Calculated properties

Formula & Symmetry & System & Functional & Remark & Result & experiment \\
\hline
pyrite-type PtSb2 & Pa-3 & neutral Sb-on-Pt antisite, 48-atom cell & r2SCAN+D3(BJ) & - & density of states within about 0.4 eV of the Fermi level 0.182 states/eV per atom & - \\
YP (yttrium phosphide) & Fm$\bar{3}$m, cubic & (001) facet, 8.4 Å film & DFT-PBEsol & - & computed band gap 0.00 eV & bulk YP (Fm-3m): band gap = 1.0 eV \\
Ge$_2$PbSi & P3m1, trigonal & - & DFT (LDA) & doubtful: it includes the strain energy of another functional's geometry & formation energy 0.29 eV per atom & - \\
MgTe$_3$Zn$_2$ & Pmm2, orthorhombic & $\mathrm{V_{Mg}}^{0}$, 24-atom cell, from the pure elements & DFT-PBE & - & formation energy 3.35 eV & - \\